Computed values

compound  symmetry  system  method  result
Cu3Te2  P4mm  -  r2SCAN meta-GGA  formation energy per atom -0.04 eV per atom
lithium aluminum disulfide  P-4m2, no. 115  -  DFT (PBEsol)  static relative permittivity 6.9
AgGaO4Sn  I-4, no. 82  using the AgScSnO4 cell parameters  HSE06 hybrid DFT  calculated direct gap Eg,dir 2.654 eV
Cl6Cu2Zr  R-3, no. 148  -  revPBE0  calculated direct gap Eg,dir 3.921 eV
layered hexagonal MgMoN2  -  (10-10) biaxial strain, ε = +1.5%  HSE06 hybrid DFT  minimum optical phonon frequency ω_min at the Γ point (imaginary modes negative) 114.8 cm-1
B2NiPt  Pmn21, no. 31  using the CoNiB2 cell parameters  r2SCAN meta-GGA  density of states within about 0.2 eV of the Fermi energy 0.316 states/eV per atom
O4SbSc  P21/c, no. 14  -  r2SCAN meta-GGA  unit-cell parameter a 5.707 angstrom; lattice parameter b 4.730 angstrom; c-axis lattice parameter 5.655 angstrom; density 5.400 g cm⁻³; mean distance to the closest neighbouring atom 1.990 angstrom; β (conventional cell) 111.6 deg
CN2NbRu2  Amm2, no. 38  -  HISS+SOC  density of states within about 0.2 eV of the Fermi energy 0.250 states/eV per atom
Cd3Hg2S4Te  Imm2, no. 44  -  HSE06 hybrid DFT  calculated E_gap 0.70 eV
AlAuC2Nb4  P-6m2, no. 187  -  optB88-vdW  calculated E_gap 0.00 eV
ordered In0.5Al0.5  Cmcm, no. 63  -  DFT (PBEsol)  Debye characteristic temperature from elastic data 178.2 K
scheelite-type scandium orthovanadate  -  -  DFT (PBEsol)  static relative permittivity 22.8